DFT (r2SCAN) run on Ca2PtAu intermetallic (P21/m, #11), (1 1 0) surface, 10.2 Å film finished: work function = 3.88 eV
SCAN+rVV10 run on Sr3NiAg intermetallic (C2/m, #12), (1 1 0) surface, 12.0 Å film finished: average DOS within approximately ±0.2 eV of the Fermi level = 0.793 states/eV per atom